[GGA-PBEsol] Ga₂AlP₂Sb (I-4m2), P = 4.5 GPa (remark: without LO-TO splitting): highest Γ-point phonon frequency = 445 cm⁻¹